DFT results

With r2SCAN, we obtain for Hf3Ti3NiSb2 (P-62m) a ρλ along the worst axis of 51.9 ×10⁻¹⁶ Ω m². With r2SCAN+rVV10, we obtain for ScP₂Se₆ (R3) a ρλ along the worst axis of 185 ×10⁻¹⁶ Ω m² and a transport spin polarization P_t of -94 %. With r2SCAN, we obtain for Li₃Mg₄Cu (P4/mmm) a ρλ along the worst axis of 13.3 ×10⁻¹⁶ Ω m². Calculations on Fe₄Rh₅ (I4/mmm) with r2SCAN yield a ρλ along the worst axis of 12.7 ×10⁻¹⁶ Ω m² and a transport spin polarization P_t of 23 %. Calculations on CaLa₃Rh₈ (R3m) with r2SCAN yield a ρλ along the worst axis of 18.0 ×10⁻¹⁶ Ω m². With r2SCAN, we obtain for NbMn₂Pt₃ (P4/mmm) a ρλ along the worst axis of 40.3 ×10⁻¹⁶ Ω m². Calculations on Ca4Ag5Zn2 (P2/m) with r2SCAN yield a ρλ along the worst axis of 18.7 ×10⁻¹⁶ Ω m². With r2SCAN, we obtain for ScVMn4 (R3m) a ρλ along the worst axis of 17.6 ×10⁻¹⁶ Ω m² and a transport spin polarization P_t of 66 %. Calculations on Zr4VNi4P4 (I4/m) with r2SCAN yield a ρλ along the worst axis of 20.9 ×10⁻¹⁶ Ω m². With r2SCAN, we obtain for Sr₂Au₃GaSn₄ (P4̄m2) a ρλ along the worst axis of 37.8 ×10⁻¹⁶ Ω m². Calculations on Au6GaBi (P4/mmm) with r2SCAN yield a ρλ along the worst axis of 17.4 ×10⁻¹⁶ Ω m². Calculations on Au₈Sn₂Bi (C2/m) with r2SCAN yield a ρλ along the worst axis of 19.6 ×10⁻¹⁶ Ω m². With r2SCAN, we obtain for Mg₃PtSn (C2/m) a ρλ along the worst axis of 29.1 ×10⁻¹⁶ Ω m². Calculations on Y₆Ir₅Zn (Immm) with r2SCAN yield a ρλ along the worst axis of 19.1 ×10⁻¹⁶ Ω m². Calculations on LaHfCo (P4/nmm) with r2SCAN yield a ρλ along the worst axis of 12.4 ×10⁻¹⁶ Ω m². Calculations on Ti₂NbNi (P4/mmm) with r2SCAN yield a ρλ along the worst axis of 14.3 ×10⁻¹⁶ Ω m². Calculations on YRhSn (Pnma) with r2SCAN yield a ρλ along the worst axis of 28.6 ×10⁻¹⁶ Ω m². With r2SCAN, we obtain for Sc₂Pd₂Al (Immm) a ρλ along the worst axis of 39.8 ×10⁻¹⁶ Ω m². Calculations on C₁₀H₈Br₄Cu₂S₈ (P2₁/c) with r2SCAN+rVV10 yield a ρλ along the worst axis of 511 ×10⁻¹⁶ Ω m². With r2SCAN, we obtain for Co2Zn (C2/m) a ρλ along the worst axis of 13.7 ×10⁻¹⁶ Ω m² and a transport spin polarization P_t of 82 %. With r2SCAN, we obtain for Ca₃Y₃Si₄ (Amm2) a ρλ along the worst axis of 69.0 ×10⁻¹⁶ Ω m². With r2SCAN, we obtain for Ba₂AuZn₃Ge₄ (P4̄m2) a ρλ along the worst axis of 38.2 ×10⁻¹⁶ Ω m². Calculations on Sc4CTe2S (P2/m) with r2SCAN yield a ρλ along the worst axis of 73.5 ×10⁻¹⁶ Ω m². Calculations on MoGa₂ (Cmcm) with r2SCAN yield a ρλ along the worst axis of 42.8 ×10⁻¹⁶ Ω m².